Simulation summary

rev-vdW-DF2 gives CoCp2 adsorbed on Co/Si-terminated CoSi(100) precovered with 6.4 Cl per nm² (surface cell area 1.56 nm²) (remark: includes a transfer of charge that depends on the cell, and is probably overstated) a longest Co-C bond length within the adsorbate of 2.04 Å and a C-C bond length within the adsorbate of 1.43 Å.